DFT results

Crystal & Space group & System & Method & Remark & Result \\
\hline
gas-phase electron–TaOCl2 collision process yielding the TaOCl⁺ fragment ion, a neutral Cl atom and 2 free electrons & - & - & r2SCAN-D4//ωB97X-D3(BJ) & not checked against measurements & thermodynamic threshold (T = 0 K) 13.23 eV \\
clean Mo(110) & - & reaction [C8H17S]* + MoCl5 → Cl* + [C8H17S]MoCl4* at a full inhibitor layer of 1-octanethiol (bound by OctSH → C8H17S* + ½ H2; 5.9 per nm²), 1.54 nm² cell, gas at 10 Pa & transition-state theory on rev-vdW-DF2//r2SCAN+rVV10 & not checked against measurements; from a constrained structure, not a true saddle; the adsorbed precursor is ionized, so this holds only at about one per cell; the top may be a constrained point on the way into the layer; with estimated vibrations & Arrhenius activation energy referenced to the adsorbed state at 400 °C 3.22 eV; lg(k/s⁻¹) for the reaction starting from the adsorbed state, 400 °C -11.7 \\
Ta & Im-3m & Si migration by the interstitial mechanism & PBEsol on r2SCAN geometries & not checked against measurements & solution energy at the highest saddle point, relative to bulk Si 2.95 eV \\
gas-phase ion-pair formation e⁻ + Nb(NMe2)3 → Nb(NMe2)2⁺ + NMe2⁻ + e⁻ & - & - & B2GP-PLYP-D3(BJ)//ωB97X-D3(BJ) & not checked against measurements & thermodynamic threshold (T = 0 K) 8.51 eV \\
the 180° domain wall on (11-20) in wurtzite LiI & - & the armchair inversion boundary, at -3% biaxial strain across the polar axis & r2SCAN+rVV10 & not checked against measurements & areal energy density of the domain wall 43.8 mJ/m²; Peierls energy barrier for one-step translation of the whole domain wall 44.2 mJ/m²; polarization change across the domain wall 49.9 μC/cm² \\
freestanding (-101)-oriented monoclinic HfO2 (P21/c) thin film with a thickness of 8 cation layers & - & with 4 H2O taken up on each face per 35 Å² cell & one-shot HSE06 on r2SCAN+rVV10 orbitals and geometries & this method missed its lab check; some molecules are loosely bound and turn easily; sensitive to the arrangement of H; the k-mesh can miss a band edge & ionisation energy from the bulk band edge (mean of both faces) 6.83 eV \\
Be-substituted wurtzite ZnO (25% cation-site substitution) & - & stress-free, one quasi-random Zn36Be12O48 cell, uniform polarization reversal through the layered hexagonal structure & r2SCAN+rVV10 & this method missed its lab check; real films switch at far lower fields & Ec (intrinsic, max. path slope, forward) 23.7 MV/cm; intrinsic coercive field from the maximum slope of the switching path, backward 24.9 MV/cm \\
wurtzite AlN with Mg on 16.7% of the cation sites and Si on 16.7% of the cation sites & - & stress-free, one quasi-random Al32Mg8Si8N48 cell & r2SCAN+rVV10 & - & effective coordination number of Al 3.9; mean bond length of aluminum atoms 1.884 angstrom; effective coordination number of Mg 3.9; mean bond length of magnesium atoms 2.029 angstrom; effective coordination number of Si 3.9; mean bond length of silicon atoms 1.769 angstrom \\
H-passivated Si0.5Ge0.5(100)-2×1 (one H on every dimer atom) after an uptake of 2.4 HCl/nm² & - & recoil ejection of SiCl3 from the surface, kick along the outward normal to the group SiCl3 as a whole, which has 1 Si-Ge bond to the surface and whose Si lies 1.08 Å below the highest atom, 1.22 nm² cell at 0 K & RPBE on r2SCAN geometries & not checked against measurements & ΔE for removal of neutral SiCl3 to infinity (all atoms frozen) 2.19 eV \\
ligand detachment step from RuO(chd)* to chd* + RuO* at the Ru(0001) surface & - & chd: 1,3-cyclohexadiene & harmonic transition-state theory on rev-vdW-DF2 & this method missed its lab check on barriers; the barrier may be far too high, as the path may not begin at the reactant's lowest pose; only an estimate, as no saddle converged & log₁₀ of the forward rate constant kf (s⁻¹) at 200 °C -2.6; log₁₀ of the forward rate constant kf (s⁻¹) at 300 °C 0.3; log₁₀ of the forward rate constant kf (s⁻¹) at 400 °C 2.4; log10 of the reverse rate coefficient in s⁻¹ per surface site at 300 °C, for unit coverages of the reacting species 0.8 \\
amorphous InGaZnO4 (cooled at 270 K/ps) & - & O atom (bonded to 1 In, 1 Ga and 1 Zn; to 1 In, 1 Ga and 2 Zn without the defect; 3.05 Å from the defect) at an O vacancy (charge +2; the missing O was bonded to 1 In and 2 Zn; nearest metals Zn at 1.9 Å, Zn at 2.3 Å, In at 2.4 Å, Zn at 3.3 Å and In at 3.3 Å) & LAK on r2SCAN geometries & such values missed their lab check; a learned potential made the glass & C_Q(¹⁷O) -4.98 MHz \\
NMe3 adsorbed on Si(100)-(2×1), with one Cl on each dimer atom & - & coverage 0.85 per nm², intact & RPBE-D3//r2SCAN+rVV10 & not checked against measurements & electronic adsorption energy ΔE_ads, exothermic negative -0.26 eV \\
a single Ir adatom at an A step (with a square microfacet), with Mn in every second site of its edge, of Ir(111) & - & - & GGA-PBEsol & the adatom is metastable, as it's lower once it enters or rearranges the surface; the added element's arrangement is assumed & nearest-neighbour distance to Ir at the foot of the step 2.52 angstrom; Bader atomic charge at the step foot -0.20 e; absolute Hirshfeld spin magnetic moment at the base of the step 0.11 μB \\
gas-phase reaction CH2CHCHCHCCH → CHCCHCHCCH + H2 & - & - & r2SCAN-D4//PBE0-D3(BJ) & not checked against measurements & molar enthalpy of reaction at 298 K 192.5 kJ mol⁻¹ \\
dried amorphous SiO2 surface with strained, exposed Si and a free OH density of 1.4 nm⁻² & - & C atom (bonded to 3 H and C) of intact adsorbed BuSH, coverage 0.69 per nm² & r2SCAN on r2SCAN+rVV10 geometries & one small patch, and a learned potential made the glass; the surface is metastable, as it has a lower form & net Bader charge of the carbon atom in the ground state 0.01 e; Bader charge of C with the core hole (hole charge included) -1.10 e; gain in QTAIM electron population of the adsorbate due to the core hole (exaggerates the charge transfer) 0.06 \\
TiN(111) surface with a full O monolayer at bulk-continuation N sites, one in three O present as O-H & - & HfI4 adsorbed, 0.93 nm² cell & RPBE//r2SCAN+rVV10 & not checked against measurements & molecular adsorption energy, E(surface + molecule) − E(surface) − E(molecule) 0.40 eV \\
tetragonal ZrO2:Gd,Ta (P42/nmc, 6.25% Gd and 6.25% Ta relative to all cations) & - & stress-free, one quasi-random Zr28Gd2Ta2O64 cell & r2SCAN+rVV10 & - & effective coordination number of Gd 7.8; mean bond length of gadolinium atoms 2.337 angstrom; effective coordination number of Zr 6.6; mean bond length of zirconium atoms 2.153 angstrom; effective coordination number of Ta 4.8; mean bond length of tantalum atoms 1.957 angstrom \\
cleavage of the BH2–F bond in gas-phase BH2F & - & - & CCSD(T)//ωB97X-D3(BJ) & not checked against measurements & bond dissociation energy at 0 K 7.27 eV \\
*BHCl → *BCl + *H over W(110) & - & - & harmonic transition-state theory on r2SCAN+rVV10//rev-vdW-DF2 & the same calculation in rev-vdW-DF2 missed its lab check on barriers & log₁₀ of the forward rate constant kf (s⁻¹) at 200 °C 11.3; log₁₀ of the forward rate constant kf (s⁻¹) at 300 °C 11.5; log₁₀ of the forward rate constant kf (s⁻¹) at 400 °C 11.7; log10 of the reverse rate coefficient in s⁻¹ per surface site at 300 °C, for unit coverages of the reacting species 8.9 \\
tetragonal HfO2:La,Mo (P42/nmc, 6.25% La and 3.12% Mo relative to all cations) & - & stress-free, one quasi-random Hf29La2MoO64 cell & r2SCAN+rVV10 & not checked against measurements; the tetragonal cell is distorted, and is tetragonal only on average & shortest axis of the pseudocubic unit cell 5.102 angstrom; intermediate-length cell edge in the pseudocubic setting 5.110 angstrom; longest edge of the pseudocubic cell 5.186 angstrom \\
monoclinic ZrO2 & P21/c & Cl on O's site next to interstitial H, charge 0, on the O site with 3 Zr at 2.05 to 2.16 Å & r²SCAN & such values missed their lab check, which had only other elements & initial-state chemical shift of the zirconium 3d binding energy for one atom 2.0 Å from the centre of the defect, referenced to the perfect lattice -0.27 eV; initial-state chemical shift of the zirconium 3d binding energy for one atom 2.1 Å from the centre of the defect, referenced to the perfect lattice 0.33 eV; initial-state chemical shift of the zirconium 3d binding energy for one atom 2.6 Å from the centre of the defect, referenced to the perfect lattice 0.16 eV; initial-state chemical shift of the zirconium 3d binding energy for one atom 3.7 Å from the centre of the defect, referenced to the perfect lattice 0.07 eV; initial-state chemical shift of the zirconium 3d binding energy for one atom 4.1 Å from the centre of the defect, referenced to the perfect lattice 0.16 eV; initial-state chemical shift of the zirconium 3d binding energy for one atom 4.8 Å from the centre of the defect, referenced to the perfect lattice 0.18 eV \\
CH3CCH* on Rh(211) & - & - & rev-vdW-DF2 & - & closest C(ads)–Rh(surf) contact 2.07 angstrom; longest carbon-hydrogen bond length in the adsorbate 1.11 angstrom; maximum C–C bond distance in the adsorbate 1.51 angstrom \\
Al2Cu & No. 140 & interstitial C paired with interstitial N, θ phase structure, 96-site supercell, 4.95 Å apart, sharing no host neighbours, C beside 4 Al, N beside 4 Al & r²SCAN & not checked against measurements; may not be converged with the k-mesh & E_bind (> 0 attractive, < 0 repulsive) -0.021 eV \\
5-atom Rh cluster on the bare MgO(100) surface & - & lowest form found, unreacted with the surface & rev-vdW-DF2 & the same calculation in r2SCAN+rVV10 missed its lab check & per-atom dissociation energy of the supported cluster into isolated adatoms 2.06 eV; single-atom removal energy, referenced to an isolated adatom on the surface 3.30 eV; energy per atom above the bulk-metal reference 2.33 eV; mean adsorption energy per atom relative to free atoms (positive = exothermic) 3.78 eV; energy cost of dividing into two surface-bound clusters with 3 and 2 atoms 4.13 eV \\
O vacancy with added F near the amorphous SiO2/amorphous InGaZnO4 interface (model 2) & - & 5.7 Å into the amorphous SiO2 from interface 2 & HISS & one site in one model; not checked against measurements & E_bind of F (isolated-atom reference, positive = stable against loss of the atom), same charge +1 with and without the atom 7.04 eV; E_bind of F (isolated-atom reference, positive = stable against loss of the atom), same charge 0 with and without the atom 5.55 eV; energy required to remove the F atom to a free atom, with the Fermi level at the VBM of amorphous InGaZnO4 3.69 eV; energy required to remove the F atom to a free atom, with the Fermi level at midgap of amorphous InGaZnO4 5.46 eV; binding energy of F relative to a free F atom (positive if bound), Fermi level at the CBM of amorphous InGaZnO4 6.28 eV \\
silicon vacancy (V_Si) in the vicinity of the Si(001)-Si3N4 interface & - & 3.8 Å into the Si from interface 2, at a site bonded to 4 Si & HSE & one site in one model; shallow levels aren't counted; includes a wider rearrangement of the stack & stable defect charge at EF − EV = 0, with EV that of Si 0.00 e; thermodynamically stable charge state for EF at the Si CBM -1 e \\
anatase TiO2 & I41/amd & vacancy of Ti next to interstitial H, charge -3, atom: O with 1 H at 0.99 Å and 2 Ti at 1.97 Å, 1.0 Å from the defect & r2SCAN ΔSCF & such values missed their lab check & O 1s core-electron binding energy shift (ΔCEBE) relative to the pristine lattice 0.71 eV; initial-state component of the oxygen 1s XPS chemical shift, referenced to the defect-free host -0.04 eV; final-state relaxation contribution to the O 1s BE shift from the perfect-lattice value 0.75 eV \\
the aqueous cleavage of the Si-N bond of SiF3-N(SiH3)2 (a cluster model of silicon nitride) by OH⁻ & - & 3 further explicit waters, etchant at 1 mol/L, associative path & LC-ωPBE-D3(BJ)/SMD//B3LYP-D4 & this method missed its lab check; no saddle was found, so a constrained structure stands in for it; in ωB97M-V/SMD it lies below a neighboring minimum, so is no barrier from that side & Gibbs free energy of the first transition state (Si-O bond formation and H transfer) relative to the separated reactants at 25 °C 36.1 kJ mol⁻¹ \\
As on Ga's site near the interface of Al2O3 on As-terminated In0.5Ga0.5As(001) & - & 8.4 Å into the In0.5Ga0.5As from interface 2, the lower As-terminated (001) face of In0.5Ga0.5As against Al2O3, at a site bonded to 4 As & HSE & one site in one model & net spin moment of the cell at charge +2 0.00 μB; shortest bond length of the As atom, to As, charge state +2 2.475 angstrom; Q(As) from IAO analysis, charge state +2 0.33 e \\
gaseous SiCl2(NEtMe) & - & name: dichloro(ethylmethylamido)silicon & ωB97M-V without VV10//ωB97X-D3(BJ) & - & dipole moment μ 2.95 D \\
amorphous In-Ga-Zn oxide (In:Ga:Zn = 2:1:1) & - & In atom (bonded to 5 O; 3.79 Å from the defect) at interstitial H (charge -1; as a hydroxyl; nearest metals Ga at 2.4 Å, In at 2.7 Å, In at 2.7 Å, In at 2.8 Å and In at 2.8 Å) & LAK on r2SCAN geometries & such values missed their lab check, which had only other elements; a learned potential made the glass; metals trap two of the electrons, and in HSE06 such forms are almost never as stable as charge +1 & ¹¹⁵In quadrupolar coupling constant C_Q 248 MHz \\
Sc-substituted wurtzite AlN (25% cation-site substitution) & - & (0001) film at -3% biaxial strain, one quasi-random Al36Sc12N48 cell & r2SCAN+rVV10 & not checked against measurements & low-frequency dielectric constant for E ⊥ c, clamped cell 8.77; εzz (static, z ∥ c) at constant strain 10.58 \\